Calculated properties

We ran PBEsol on Sr2TlIO6 [R3] and found that its C33 is 45.98 GPa, its C44 is 26.30 GPa, its ν_H is 0.303, its isotropic aggregate V_P is 3.823 km/s, its S-wave velocity of the polycrystalline material is 2.032 km/s and its Debye temperature from elastic constants is 263.8 K.
We ran TASK on Mg2Cd3Se2Te3 [Imm2] and found that its directional harmonic mean hole mass ⟨1/m_h*⟩⁻¹ is 0.461 m_0.